First-principles data

| Compound | Space group | System | Theory | Remark | Result |
|---|---|---|---|---|---|
| Rh3InAl2 | P4/mmm | - | r2SCAN | - | magnetic moment 0.00 μ_B/atom |
| CNTi2 | P6_3/mmc, No. 194 | - | r2SCAN | - | bulk modulus B 273 GPa |
| B8IIr6Pt2 | C2/m, No. 12 | - | r2SCAN | - | volume per atom 15.6 Å³ per atom |
| Ir2Pb3S3 | R-3, No. 148 | - | r2SCAN+rVV10 | - | volume per atom 22.1 Å³ per atom |
| GdK5O4 | Pmmn, No. 59 | - | r2SCAN+rVV10 | the magnetic order is undecided | magnetic moment 0.70 μ_B/atom |
| B2FeLiO5 | P-1, No. 2 | - | r2SCAN+U | - | magnetic moment 0.00 μ_B/atom |
| Al3MgY5 | P6_3/mcm, No. 193 | - | r2SCAN | - | modulus of rigidity 38 GPa; elastic modulus (E) 92 GPa |
| Co2ScSi2Ti(001) | P2_1/m, No. 11 | - | r2SCAN | on (001), next to Co and Sc, at a higher saddle than the lowest, with the bond at 1.27 Å | N2 dissociation TS energy (r2SCAN) -0.45 eV |
| MgNi2Ga | Fm-3m | (331) surface, no spin | r2SCAN | - | specific surface energy 1.50 J m⁻² |
| CrNb4O20SiV2 | P2, No. 3 | - | r2SCAN+rVV10 | - | heat of formation -2.66 eV per atom |
| Ba2BiORb | P4/mmm, No. 123 | - | r2SCAN+rVV10 | - | volume per atom 32.1 Å³ per atom |
| Ag4SF2 | P21/c | (10-2) surface | r2SCAN | - | r2SCAN E_ads(H2, molecular) -0.09 eV |